Computed values

Formula; Space group; Method; Remark; Energy of mixing ΔE_mix (reference states: YFeNi4 and YFePt4, both in space group P-6m2) [meV/atom]
Pt2Ni2FeY; Amm2, orthorhombic; DFT (PBEsol); doubtful: the cell and its end members may not have kept one structure; -109.7